When AcZn2 (Imma) is calculated with DFT-r2SCAN, the magnetic moment is 0.0 μB per atom.

When SrRu2H6 (strontium ruthenium hydride) (Pnma) is calculated with DFT-HSE06, the magnetic moment is 0.0 μB per atom.

We ran DFT-r2SCAN on Mg2Al3Si5 (magnesium aluminum silicide) (P4/mmm) and found that its magnetic moment is 0.0 μB per atom.

When Hf2TlC (hafnium thallium carbide) (P63/mmc) is calculated with DFT-r2SCAN, the magnetic moment is 0.0 μB per atom.

We ran DFT-r2SCAN on Cs2ScH2P2O6F (P-3m1) and found that its magnetic moment is 0.0 μB per atom.

We ran DFT-r2SCAN on SrYNiH5 (P21/m) and found that its magnetic moment is 0.0 μB per atom.

We ran DFT-r2SCAN on TbNiC2 (terbium nickel carbide) (Amm2) (remark: 4f moments left out) and found that its magnetic moment is 0.0 μB per atom.

We ran optB86b-vdW on TlBi3Te2I6 (C2) and found that its magnetic moment is 0.0 μB per atom.

We ran r2SCANh on NdTiTaO6 (neodymium titanium tantalum oxide) (C2) (remark: 4f moments left out) and found that its magnetic moment is 0.0 μB per atom.

When EuFe4P12 (europium iron phosphide) (Im-3) is calculated with DFT-r2SCAN, the magnetic moment is 0.3 μB per atom.

We ran r2SCAN+rVV10 on BaPtF4 (barium platinum fluoride) (I4/mcm) and found that its magnetic moment is 0.0 μB per atom.

When Zr8S (zirconium sulfide) (P63/mcm) is calculated with DFT-r2SCAN, the magnetic moment is 0.0 μB per atom.

We ran DFT-PBEsol on CsHo2Te3 (R3m) (remark: 4f moments left out) and found that its magnetic moment is 0.0 μB per atom.

We ran DFT-r2SCAN on HfZrO (hafnium zirconium oxide) (Cmmm) and found that its magnetic moment is 0.0 μB per atom.

When YB2C2 (Pbam) is calculated with DFT-PBEsol, the magnetic moment is 0.0 μB per atom.

We ran DFT-r2SCAN on PF3 (P213) and found that its magnetic moment is 0.0 μB per atom.

When Ge2SbAs3 (Pbam) is calculated with DFT-r2SCAN, the magnetic moment is 0.0 μB per atom.

When ScAgTeSe (P3m1) is calculated with r2SCAN+rVV10, the magnetic moment is 0.0 μB per atom.

When FrLuO2 (francium lutetium oxide) (Pbca) is calculated with r2SCAN+rVV10, the magnetic moment is 0.0 μB per atom.

When Bi2OSe2 (C2/m) is calculated with r2SCAN+rVV10, the magnetic moment is 0.0 μB per atom.

We ran r2SCAN+U on PbBiMnO4 (lead bismuth manganese oxide) (Pc) and found that its magnetic moment is 0.6 μB per atom.

When Mg13Ag12Al4Ge16 (magnesium silver aluminum germanide) (I-43m) is calculated with DFT-PBEsol, the magnetic moment is 0.0 μB per atom.

We ran DFT-HSE06 on Hf3Zr3N8 (hafnium zirconium nitride) (Pmmn) and found that its magnetic moment is 0.0 μB per atom.

We ran DFT-r2SCAN on CaCdHf2O6 (calcium cadmium hafnium oxide) (R3) and found that its magnetic moment is 0.0 μB per atom.

When Ni3Ga2SbO8 (R-3m) is calculated with DFT-r2SCAN, the magnetic moment is 0.0 μB per atom.

We ran r2SCAN+rVV10 on KSn2Br5 (potassium tin bromide) (I4/mcm) and found that its magnetic moment is 0.0 μB per atom.

We ran r2SCAN+U on TaV3O6 (tantalum vanadium oxide) (R3) and found that its magnetic moment is 0.2 μB per atom.

When Y2Al2C3 (yttrium aluminum carbide) (R-3m) is calculated with DFT-r2SCAN, the magnetic moment is 0.0 μB per atom.

We ran DFT-r2SCAN on Cu3ZnS4 (copper zinc sulfide) (P-43m) and found that its magnetic moment is 0.0 μB per atom.

When SnPbSbO6 (P312) is calculated with DFT-r2SCAN, the magnetic moment is 0.0 μB per atom.

We ran DFT-r2SCAN on ReAl2Si (rhenium aluminum silicide) (P42/mnm) and found that its magnetic moment is 0.0 μB per atom.

We ran DFT-r2SCAN on SiAsS (Pnma) and found that its magnetic moment is 0.0 μB per atom.